5-coordinated surface site of CrF3 (01-12), reaction Cr* + 3 F* + 2 Al(CH3)3(g) → Cr vacancy + CrF(CH3)2(g) + 2 AlF(CH3)2(g) at a top Cr atom (originally bonded to 5 F), 1.27 nm² surface cell / HSE06-D3(BJ)//r2SCAN+rVV10 (remark: r2SCAN+rVV10 missed its lab check on which materials etch; includes a rearrangement of the surface) / total reaction energy per atom removed: 4.81 eV
amorphous oxide with a metal composition of In:Ga:Zn = 1:4:1, O atom (bonded to 3 Ga at 1.84 to 2.01 Å), melt-quench model no. 3, without defects / r2SCAN with semicore states (remark: such values missed their lab check; a learned potential made the glass; the sign means little, as η is near 1) / ¹⁷O NMR quadrupolar coupling parameter C_Q: -3.35 MHz
a single Mo adatom on Au(111) under 3% of biaxial tension / GGA-PBEsol (remark: not checked against measurements; the adatom is only metastable, as it can enter the surface; the adatom is metastable, as it's lower once it enters or rearranges the surface; functionals disagree on its spin) / activation energy for adatom hopping along the easiest direction: 0.115 eV / Ea for exchange with a surface atom: 0.208 eV
HfZrO4 in Pc, La_{Zr}, spin state with total moment 1 μB for defect charge 0 and 0 μB for defect charge -1 / HSE06 + one-dimensional multiphonon theory (remark: the same atoms are lower as another defect; the host also self-traps holes; from an extrapolated curve; near or past the s-wave limit, so it only shows fast capture; such values missed their lab check badly, and real capture can be far faster) / direct nonradiative multiphonon hole capture cross section at T = 300 K, initial charge state -1: 7.8e-14 cm² / direct nonradiative multiphonon hole capture cross section at T = 150 K, initial charge state -1: 1.4e-13 cm² / direct nonradiative multiphonon hole capture cross section at T = 450 K, initial charge state -1: 5.6e-14 cm² / direct multiphonon rate coefficient for hole capture at T = 300 K into the defect with initial charge q = -1: 5.8e-07 cm³/s / Ea of the hole-capture cross-section σp(T) around 300 K (initial charge state q = -1): -0.02 eV